Calculated properties

1. SiO2 [I4/m, #87]: r2SCAN meta-GGA theoretical band gap 7.39 eV; vs experimental value: SiO2 (amorphous): band gap = 9.1 eV
2. NiMoO3 [P-1, #2]: r2SCAN meta-GGA theoretical band gap 0.26 eV
3. BiNi3O6 [P-31c, #163]: r2SCAN+U+rVV10 theoretical band gap 0.46 eV
4. InTiO3 [P2_1/c, #14]: r2SCAN+U theoretical band gap 3.03 eV
5. ordered Cs0.75Li0.25Ge [Pnma, #62]: HSE06 hybrid DFT theoretical band gap 1.60 eV
6. La4CuTi2O11 [P4/mmm, #123]: HSE06 hybrid DFT theoretical band gap 2.34 eV
7. Ru2WO7 [P2_1, #4]: r2SCAN+rVV10 theoretical band gap 0.00 eV
8. SrY2ZnO5 [Imm2, #44]: r2SCAN meta-GGA theoretical band gap 3.72 eV